Computed values

crystal; system; theory; remark; electric quadrupole interaction constant C_Q(⁶⁷Zn) [MHz]; quadrupolar asymmetry parameter ηQ
amorphous In-Zn-O with In:Zn = 1:2; "Zn atom (bonded to 4 O; 3.24 Å from the defect) at an O vacancy (charge +2; the missing O was bonded to 2 In and 2 Zn; nearest metals In at 2.4 Å, Zn at 2.5 Å, Zn at 2.7 Å, In at 2.8 Å and Zn at 2.9 Å)"; DFT (r2SCAN); "such values missed their lab check; a learned potential made the glass; includes a lasting rearrangement of the glass"; 26.8; 0.32
amorphous Ga-Zn oxide (Ga:Zn = 1:1); "Zn atom (bonded to 4 O; 3.84 Å from the defect) at an O vacancy (charge 0; the missing O was bonded to 3 Ga; nearest metals Ga at 1.5 Å, Ga at 1.9 Å, Ga at 2.1 Å, Zn at 3.2 Å and Zn at 3.6 Å)"; DFT (r2SCAN); "such values missed their lab check; a learned potential made the glass; includes a lasting rearrangement of the glass; the sign means little, as η is near 1"; -28.8; 0.95